Computed values

r2SCAN meta-GGA run on ZnPd₃O₇ (space group #62), temperature: 300 finished: average LTC at room temperature excluding isotope scattering, from r2SCAN Boltzmann transport calculations = 28.91 W/m-K, r2SCAN BTE 4ph share of heat-carrying phonon scattering at room temperature = 9.0 %, phonon mean-free-path at a normalised accumulated thermal conductivity of 0.5 at room temperature (Peierls–Boltzmann equation, r²SCAN) = 75.8 nm
r2SCAN+rVV10 run on AlWSi₂ON₄F (space group #160), temperature: 300 finished: average LTC at room temperature excluding isotope scattering, from r2SCAN Boltzmann transport calculations = 42.09 W/m-K, r2SCAN BTE 4ph share of heat-carrying phonon scattering at room temperature = 11.0 %, phonon mean-free-path at a normalised accumulated thermal conductivity of 0.5 at room temperature (Peierls–Boltzmann equation, r²SCAN) = 82.7 nm
r2SCAN+rVV10 run on Mg3H4O (space group R-3m), temperature: 300 finished: average LTC at room temperature excluding isotope scattering, from r2SCAN Boltzmann transport calculations = 19.49 W/m-K, r2SCAN BTE 4ph share of heat-carrying phonon scattering at room temperature = 7.0 %, phonon mean-free-path at a normalised accumulated thermal conductivity of 0.5 at room temperature (Peierls–Boltzmann equation, r²SCAN) = 24.1 nm
r2SCAN meta-GGA run on ZnBe₁₅O₁₆ (space group #156), temperature: 300 finished: average LTC at room temperature excluding isotope scattering, from r2SCAN Boltzmann transport calculations = 139.86 W/m-K, r2SCAN BTE 4ph share of heat-carrying phonon scattering at room temperature = 4.4 %, phonon mean-free-path at a normalised accumulated thermal conductivity of 0.5 at room temperature (Peierls–Boltzmann equation, r²SCAN) = 67.2 nm
r2SCAN+rVV10 run on WB2S4 (space group R3m), temperature: 300 finished: average LTC at room temperature excluding isotope scattering, from r2SCAN Boltzmann transport calculations = 158.31 W/m-K, r2SCAN BTE 4ph share of heat-carrying phonon scattering at room temperature = 4.0 %, phonon mean-free-path at a normalised accumulated thermal conductivity of 0.5 at room temperature (Peierls–Boltzmann equation, r²SCAN) = 304.5 nm
r2SCAN meta-GGA run on V₂Ir₂Ge₉ (space group #44), temperature: 300 finished: average LTC at room temperature excluding isotope scattering, from r2SCAN Boltzmann transport calculations = 13.70 W/m-K, r2SCAN BTE 4ph share of heat-carrying phonon scattering at room temperature = 4.9 %, phonon mean-free-path at a normalised accumulated thermal conductivity of 0.5 at room temperature (Peierls–Boltzmann equation, r²SCAN) = 125.4 nm, κL(isotopically pure)/κL(natural) − 1 (r2SCAN, 300 K) = 6.0 %
r2SCAN meta-GGA run on Y₄Mg₃In₁₄Sn₃N₂₄ (space group #143), temperature: 300, grain: 50 finished: average LTC at room temperature excluding isotope scattering, from r2SCAN Boltzmann transport calculations = 15.86 W/m-K, r2SCAN BTE 4ph share of heat-carrying phonon scattering at room temperature = 4.0 %, phonon mean-free-path at a normalised accumulated thermal conductivity of 0.5 at room temperature (Peierls–Boltzmann equation, r²SCAN) = 142.8 nm